* gallium antimonide, +4.5% [110]/[001] shear strain: HSE06 calculated smallest valence-to-conduction band gap at the same k-point 0.606 eV, E(ε) − E(0) 8.433 meV/atom, shear stress 2.099 GPa; vs observed: unstrained GaSb (F-43m): band gap = 0.67 eV (direct)
* Ti2ZnGa3 in R-3m: rev-vdW-DF2 enthalpy of formation -0.3 eV atom⁻¹